{"compound": "F-doped 2H-WSe2 (P63/mmc) with 1% of Se sites substituted (3.2×10²⁰ cm⁻³)", "system": "bulk layered crystal, periodic array of neutral dopants, at the undoped r2SCAN+rVV10 lattice, site symmetry m, no spin-orbit coupling", "method": "LAK on r2SCAN+rVV10 geometries", "remark": "not checked against measurements; another form is close in energy, and other methods may prefer it", "zone-folding-corrected conduction-band group velocity relative to the undoped band's, at the Fermi level that one electron per dopant would give": 0.86, "spectral weight of the unfolded conduction band at the hypothetical E_F for n = N_dopant [%]": 79, "contribution of fluorine orbitals to the conduction band at the hypothetical Fermi surface for one electron per dopant [%]": 1.0, "percentage contribution of the replaced atom to the undoped conduction band, at the level it would fill to if each dopant gave one electron [%]": 0.4}
{"compound": "amorphous indium gallium zinc oxide with an atomic ratio of In:Ga:Zn = 3:2:1", "system": "O atom (bonded to 3 In and 1 Ga; 3.41 Å from the defect) at an O vacancy holding one H (charge +1; as H on metal; the missing O was bonded to 3 In; nearest metals In at 2.0 Å, In at 2.5 Å, In at 3.2 Å, In at 3.3 Å and Ga at 3.5 Å)", "method": "r2SCAN meta-GGA", "remark": "such values missed their lab check; a learned potential made the glass; the sign means little, as η is near 1", "¹⁷O quadrupolar coupling constant C_Q [MHz]": 2.95, "asymmetry parameter of the nuclear quadrupole interaction": 0.96}
{"compound": "H-saturated diamond(100)-(2×1) dimer rows, one H per dimer atom", "system": "etch step (*C)2(*CH)CH + OH(g) → (*C)2(*CH)C• + H2O(g) (OH• taking H), 1.01 nm² cell", "method": "HSE06-D3(BJ)//r2SCAN+rVV10 with a CCSD(T) cluster correction", "remark": "not checked against measurements", "E_ads of the reactant prior to reaction (more negative = stronger binding) [eV]": -0.12, "energy of the separated products relative to the separated reactants [eV]": -0.58, "ΔE_rxn (separated reactants → adsorbed products, before desorption) [eV]": -0.85, "E_des(product) [eV]": 0.27}
{"compound": "oxidation of edge-site SiH-H at its Si-H bond on a Si₁₀ cage cluster capped with H (a model of the silicon (100) surface) by H2O2 in the presence of NH3 in water", "system": "3 further explicit waters, etchant at 1 mol/L, its parts already together, multistep oxidation", "method": "r2SCAN-D4/SMD//B3LYP-D4", "remark": "this method missed its lab check", "Gibbs free energy of activation ΔG‡ at 25 °C for the greatest climb from the reactants or any previously reached minimum [kJ/mol]": 60.5, "log₁₀(k_TST/s⁻¹) per bond (25 °C, [preassociated etchant] = 1 M)": 2.2}